DFT results

| Formula | Case | Functional | Remark | Result |
|---|---|---|---|---|
| the reaction Ru(cod)(CO)3* → Ru(cyclo[CCH2CH2CHCHCH2CH2CH])(CO)3* + H* on Ru(0001) precovered with 7.5 NH per nm² | 1.59 nm² cell, cod: 1,5-cyclooctadiene | harmonic transition-state theory on r2SCAN+rVV10//rev-vdW-DF2 | the same calculation in rev-vdW-DF2 missed its lab check on clean surfaces' barriers; it may split as it lands; the layer has a lower arrangement that the search missed; the barrier may be too high, as the path starts above the reactants' lowest state; the saddle has no imaginary mode on a rigid slab; may be too fast, as any rise to the separated fragments isn't counted | log10 k_f(200 °C) in s⁻¹ 3.1; log10 k_f(300 °C) in s⁻¹ 4.8; log10 k_f(400 °C) in s⁻¹ 6.0 |
| the reaction Ir(hfac)(CO)2* → Ir(CF3C(O)CC(CF3)O)(CO)2* + H* on Ir(211) precovered with 2.2 B per nm² | 1.82 nm² cell, hfac: hexafluoroacetylacetonate | harmonic transition-state theory on rev-vdW-DF2 | this method missed its lab check on clean surfaces' barriers; may be too fast, as any rise to the separated fragments isn't counted | log10 k_f(200 °C) in s⁻¹ 2.9; log10 k_f(300 °C) in s⁻¹ 4.7; log10 k_f(400 °C) in s⁻¹ 5.9; log10 γ at 300 °C, γ = reaction probability per gas-surface collision 0.0 |
| scission of surface-bound CF3C(O)CC(CF)O into surface-bound CF3C(O)CCO and CF on Rh(100) | - | harmonic transition-state theory on RPBE//rev-vdW-DF2 | - | log10 k_f(200 °C) in s⁻¹ 5.0; log10 k_f(300 °C) in s⁻¹ 6.5; log10 k_f(400 °C) in s⁻¹ 7.7; lg(k_rev/s⁻¹) at 300 °C, site-normalised, unit coverages 1.1 |